Calculated properties

[MACE-MPA-0+D3(BJ) (machine-learned potential)] HfS₄Sn [P3m1], hafnium-site lanthanum (site 1 of 2), 1/6 substitution: substitutional energy = 0.30 eV
[r²SCAN+D3(BJ)+SOC] orthorhombic SnTi₃, (110) slab, 10.0 Å thin film: density of states within about 0.2 eV of the Fermi energy = 1.115 states/eV per atom
[HSE06] Co₅Ga₄Mg [P4/mmm], (110) slab, 8.1 Å thin film: density of states within about 0.2 eV of the Fermi energy = 0.154 states/eV per atom, spin polarization around the Fermi energy = 27.31 %, maximum local spin moment = 1.778 μB
[r2SCAN] AuCuInSn3 [P3m1], neutral Au vacancy (next to 1 Au, 1 In and 6 Sn), 36-atom cell, from the pure elements: formation enthalpy = 0.68 eV